Task: estimate the DFT-r2SCAN result for triclinic FeCaN4 (space group P-1).
Answer: atomic volume 11.4 Å^3/atom

Task: estimate the Boltzmann equation in PET-OMat, on a structure that the potential relaxed and DFT didn't result for Ba3Ca2Co2N4 (space group Pccn) (temperature: 300).
Answer: MLIP-BTE fraction of phonon thermal conductivity arising from intermode tunneling at 300 K 22.65 %, Γ_4ph/Γ_total of heat-carrying modes (300 K, BTE, ML potential) 15.9 %, Λ50 at 300 K (phonon BTE, MLIP) 17.1 nm, κL along a at 300 K (MLIP, BTE) 0.98 W/(m K), b-axis lattice thermal conductivity at 300 K (machine-learned interatomic potential, phonon BTE) 0.97 W/(m K) and lattice thermal conductivity along the c axis at 300 K (BTE, MLIP) 1.28 W/(m K)

Task: estimate the DFT-r2SCAN result for monoclinic CdRhBa2 (space group P21/m).
Answer: width of the photon-energy interval showing hyperbolic behaviour 0.00 eV, CIELAB chroma 6, lightness L* 77, a* (redness/greenness) 1, b* -6 and lowest principal plasma energy 2.39 eV

Task: estimate the Boltzmann equation in PET-MAD, on a structure that the potential relaxed and DFT didn't result for hexagonal W3Zn2O8 (space group P63mc) (temperature: 300).
Answer: MLIP-BTE fraction of phonon thermal conductivity arising from intermode tunneling at 300 K 1.81 %, Γ_4ph/Γ_total of heat-carrying modes (300 K, BTE, ML potential) 4.7 %, Λ50 at 300 K (phonon BTE, MLIP) 74.1 nm, κL along a at 300 K (MLIP, BTE) 14.74 W/(m K), b-axis lattice thermal conductivity at 300 K (machine-learned interatomic potential, phonon BTE) 14.74 W/(m K) and lattice thermal conductivity along the c axis at 300 K (BTE, MLIP) 6.96 W/(m K)